First-principles data

- RbBaNiO3 (rubidium barium nickel oxide) in Cmce: PBE+U ΔHf -1.85 eV atom⁻¹
- Nb2TiWO8 (niobium titanium tungsten oxide) in Cm, P = 9 GPa: PET-OMat-S (machine-learned potential) volume per atom 13.0 Å3/atom
- ordered Hf0.125Ti0.875N in P2/m, -0.5% (100) biaxial strain: PET-OMAD-S (machine-learned potential) volume per atom 9.5 Å3/atom
- Cd2AsBr in P3m1: SevenNet-0 (machine-learned potential) (remark: without LO-TO splitting) top zone-centre optical mode 197 cm-1